First-principles data

Task: estimate the LDA result for IrCo2Al4 (Cmmm).
Answer: density of states within about 0.4 eV of the Fermi level 0.467 states/eV per atom

Q: What does r²SCAN give for FeBi2F8 (C2/m, monoclinic)?
A: The lattice constant a is 9.887 Å, the lattice constant b is 7.317 Å and the lattice constant c is 4.680 Å.

Task: estimate the HSE06 result for NbIrPb (F-43m, cubic).
Answer: bulk modulus 182 GPa

Q: What does r²SCAN give for Sn substituting for Zn (8-fold site) in BaMg6Zn4 (P-6m2) (1 in 12)?
A: The density of states within about 0.4 eV of the Fermi level is 0.357 states/eV per atom.